Computed values

Within PET-OMat-S (machine-learned potential), FeCoNi2 (I4/mmm, #139) (-2.4% biaxial strain in the (001) plane) is found to have an E(ε) − E(0) of 13.03 meV/atom and a mean in-plane stress σ∥ (positive = tensile) of -8.379 GPa.

ScCu7O12 (Im-3, #204) (-1.5% biaxial strain in the (110) plane) was studied in SevenNet-l3i5 (machine-learned potential), where its E(ε) − E(0) equals 3.434 meV/atom and its mean in-plane stress σ∥ (positive = tensile) equals -3.876 GPa.